{"compound": "MoRu7", "space_group": "P-6m2, hexagonal", "system": "B interstitial (B_i)", "method": "DFT-r2SCAN", "B–host binding energy for a single guest atom [eV]": -0.35, "volume change on inserting one B atom [Å³]": 8.3, "net spin moment change of the simulation cell after inserting one boron atom [μB]": 0.00}
{"compound": "TaRh4Zn3", "space_group": "P4/mmm, tetragonal", "system": "B interstitial (B_i)", "method": "DFT-r2SCAN", "B–host binding energy for a single guest atom [eV]": -1.58, "volume change on inserting one B atom [Å³]": 10.4, "net spin moment change of the simulation cell after inserting one boron atom [μB]": 0.00}
{"compound": "Zr4AlC3", "space_group": "P6_3/mmc, hexagonal", "system": "B interstitial (B_i)", "method": "DFT-r2SCAN", "B–host binding energy for a single guest atom [eV]": 0.47, "volume change on inserting one B atom [Å³]": -6.1, "net spin moment change of the simulation cell after inserting one boron atom [μB]": 0.00}
{"compound": "PbO2", "space_group": "Pnma", "system": "interstitial B", "method": "DFT-r2SCAN", "B–host binding energy for a single guest atom [eV]": 5.75, "volume change on inserting one B atom [Å³]": 29.6, "net spin moment change of the simulation cell after inserting one boron atom [μB]": 0.00}
{"compound": "CdBeTe2", "space_group": "Pna2_1, orthorhombic", "system": "B interstitial (B_i)", "method": "r²SCAN+rVV10", "B–host binding energy for a single guest atom [eV]": -4.40, "volume change on inserting one B atom [Å³]": 17.6, "net spin moment change of the simulation cell after inserting one boron atom [μB]": 1}
{"compound": "TaNbC", "space_group": "P3m1, trigonal", "system": "B interstitial (B_i)", "method": "DFT-r2SCAN", "B–host binding energy for a single guest atom [eV]": 0.16, "volume change on inserting one B atom [Å³]": 5.7, "net spin moment change of the simulation cell after inserting one boron atom [μB]": 0.00}
{"compound": "Zr5N6", "space_group": "C2/m, monoclinic", "system": "B interstitial (B_i)", "method": "DFT-r2SCAN", "B–host binding energy for a single guest atom [eV]": -1.56, "volume change on inserting one B atom [Å³]": -0.3, "net spin moment change of the simulation cell after inserting one boron atom [μB]": 0.00}
{"compound": "FeNi7", "space_group": "Fm-3m", "system": "interstitial B", "method": "DFT-r2SCAN", "B–host binding energy for a single guest atom [eV]": -0.52, "volume change on inserting one B atom [Å³]": 8.4, "net spin moment change of the simulation cell after inserting one boron atom [μB]": -1.56}
{"compound": "LaNi4Si", "space_group": "Cmmm, orthorhombic", "system": "B interstitial (B_i)", "method": "DFT-r2SCAN", "B–host binding energy for a single guest atom [eV]": -0.91, "volume change on inserting one B atom [Å³]": 16.7, "net spin moment change of the simulation cell after inserting one boron atom [μB]": 0.00}
{"compound": "orthorhombic gadolinium molybdate", "system": "B interstitial (B_i)", "method": "DFT-r2SCAN", "B–host binding energy for a single guest atom [eV]": -0.78, "volume change on inserting one B atom [Å³]": 13.7, "net spin moment change of the simulation cell after inserting one boron atom [μB]": 1}
{"compound": "Mo5C2", "space_group": "C2/c, monoclinic", "system": "B interstitial (B_i)", "method": "DFT-r2SCAN", "B–host binding energy for a single guest atom [eV]": 0.49, "volume change on inserting one B atom [Å³]": 6.7, "net spin moment change of the simulation cell after inserting one boron atom [μB]": 0.00}
{"compound": "Ga2BiP", "space_group": "I-42d", "system": "interstitial B", "method": "r²SCAN+rVV10", "remark": "may include the filling of a band", "B–host binding energy for a single guest atom [eV]": -3.17}
{"compound": "Fe6CoSi", "space_group": "P4/mmm", "system": "interstitial B", "method": "DFT-r2SCAN", "B–host binding energy for a single guest atom [eV]": -1.26, "volume change on inserting one B atom [Å³]": 10.7, "net spin moment change of the simulation cell after inserting one boron atom [μB]": -0.16}
{"compound": "Ti4N5", "space_group": "I4/m, tetragonal", "system": "B interstitial (B_i)", "method": "DFT-r2SCAN", "remark": "with the framework broken", "B–host binding energy for a single guest atom [eV]": 1.52}
{"compound": "ScZr3N", "space_group": "Pm-3m, cubic", "system": "B interstitial (B_i)", "method": "DFT-r2SCAN", "B–host binding energy for a single guest atom [eV]": 0.63, "volume change on inserting one B atom [Å³]": 8.4, "net spin moment change of the simulation cell after inserting one boron atom [μB]": 0.00}
{"compound": "LaPd2Pt3", "space_group": "P6/mmm, hexagonal", "system": "B interstitial (B_i)", "method": "DFT-r2SCAN", "B–host binding energy for a single guest atom [eV]": -0.83, "volume change on inserting one B atom [Å³]": 3.5, "net spin moment change of the simulation cell after inserting one boron atom [μB]": 0.00}
{"compound": "Zr3InN", "space_group": "Cmcm, orthorhombic", "system": "B interstitial (B_i)", "method": "DFT-r2SCAN", "B–host binding energy for a single guest atom [eV]": -0.75, "volume change on inserting one B atom [Å³]": 7.6, "net spin moment change of the simulation cell after inserting one boron atom [μB]": 0.00}
{"compound": "In2AlN3", "space_group": "Cmc2_1, orthorhombic", "system": "B interstitial (B_i)", "method": "DFT-r2SCAN", "remark": "may include the filling of a band", "B–host binding energy for a single guest atom [eV]": -3.22}
{"compound": "Fe7Ni3", "space_group": "C2/m, monoclinic", "system": "B interstitial (B_i)", "method": "DFT-r2SCAN", "B–host binding energy for a single guest atom [eV]": -0.51, "volume change on inserting one B atom [Å³]": 7.7, "net spin moment change of the simulation cell after inserting one boron atom [μB]": -1.87}
{"compound": "Mn3Fe2Ge3", "space_group": "P6_3/mcm, hexagonal", "system": "B interstitial (B_i)", "method": "DFT-r2SCAN", "B–host binding energy for a single guest atom [eV]": 0.17, "volume change on inserting one B atom [Å³]": -1.4, "net spin moment change of the simulation cell after inserting one boron atom [μB]": -2.72}
{"compound": "Ag2CuSbTe4", "space_group": "I-42m, tetragonal", "system": "B interstitial (B_i)", "method": "r²SCAN+rVV10", "remark": "with the framework broken", "B–host binding energy for a single guest atom [eV]": -1.59}
{"compound": "AlZr4N3", "space_group": "P6_3/mmc, hexagonal", "system": "B interstitial (B_i)", "method": "DFT-r2SCAN", "B–host binding energy for a single guest atom [eV]": -0.15, "volume change on inserting one B atom [Å³]": -3.5, "net spin moment change of the simulation cell after inserting one boron atom [μB]": 0.00}
{"compound": "Sc3GeN2", "space_group": "P63/mmc", "system": "interstitial B", "method": "DFT-r2SCAN", "B–host binding energy for a single guest atom [eV]": -1.01, "volume change on inserting one B atom [Å³]": 1.3, "net spin moment change of the simulation cell after inserting one boron atom [μB]": 0.00}
{"compound": "Ti6CO2", "space_group": "P-31m, trigonal", "system": "B interstitial (B_i)", "method": "DFT-r2SCAN", "B–host binding energy for a single guest atom [eV]": 1.11, "volume change on inserting one B atom [Å³]": 4.7, "net spin moment change of the simulation cell after inserting one boron atom [μB]": 0.00}